Simulation summary

Crystal	Symmetry	Method	Absolute reflectance anisotropy between polarizations at 633 nm [points]	Average interband ε2 from 800 to 2500 nm	Volume-normalized absorption cross-section of a small spherical particle in water, averaged over λ = 700–1350 nm [μm² per μm³]	Volume-normalized absorption cross-section of a small spherical particle in water, averaged over λ = 400–700 nm [μm² per μm³]
cubic Bi3La3O11	Pn-3	r2SCAN	0	2.7	2.71	3.1